First-principles data

At the optB88-vdW//r²SCAN+rVV10 level, the reaction F* + HfCp(NMe2)3 → NMe2* + Hf(C5H5)F(NMe2)2 (HfCp(NMe2)3 = (cyclopentadienyl)tris(dimethylamido)hafnium) on TiN(111), with a full layer of F in the places of the next N (0.93 nm² cell) (remark: r2SCAN+rVV10 missed its lab check on barriers; a lower path may exist; a structure isn't fully relaxed; crowded by its periodic images) shows an activation barrier from the adsorbed state of 2.55 eV and an energy of the transition state with respect to the separated reactants of 1.61 eV.
At the rev-vdW-DF2//r²SCAN+rVV10 level, the reaction O-H* + MoCl5 → O-MoCl4* + HCl on (2×1)-reconstructed Si(100) with each dimer capped by one OH and one H (OH groups all on the same side of the row) (lateral cell area: 1.18 nm²) (remark: r2SCAN+rVV10 missed its lab check on barriers; a lower, reacted state exists; includes a surface proton's move; other bonds change too) shows an activation barrier from the adsorbed state of 0.72 eV.
According to rev-vdW-DF2//r²SCAN+rVV10, the reaction F* + Hf(NMe2)4 → NMe2* + HfF(NMe2)3 (Hf(NMe2)4 = tetrakis(dimethylamido)hafnium) on amorphous HfO2 bearing 6.7 fluorine atoms per square nanometer (lateral cell area: 1.19 nm²) (remark: r2SCAN+rVV10 missed its lab check on barriers; crowded by its periodic images; one patch of a glass that a learned potential made; the slab has a lower form) has an activation barrier from the adsorbed state of 0.56 eV and an energy of the transition state with respect to the separated reactants of -1.74 eV.
According to r²SCAN+rVV10, the reaction Ge-H* + MoOCl4 → Ge-Cl* + MoHOCl3 on Si0.5Ge0.5(100) whose mixed Si-Ge dimers bear OH on Si and H on Ge, on alternating sides of the row (lateral cell area: 1.22 nm²) (remark: this method missed its lab check on barriers; an electron probably moves on adsorption; one random arrangement of the alloy) has an activation barrier from the adsorbed state of 1.13 eV.